With Boltzmann equation in r2SCAN+rVV10, we obtain for half-Heusler ScNiBi (F-43m) a fractional contribution of intermode tunnelling to κ_ph at T = 300 K from the phonon Boltzmann equation in r2SCAN of 0.30 %, a κ_L anisotropy (max/min) at 300 K from the r²SCAN phonon BTE of 1.00, a lattice thermal conductivity along the least conductive direction at 300 K (BTE, r2SCAN) of 12.04 W/mK, a mean relative phonon linewidth at 300 K (BTE, r2SCAN) of 0.49 % and a Tr(κ_L)/3 at 300 K from DFT (r2SCAN) and the Boltzmann transport equation of 12.04 W/mK.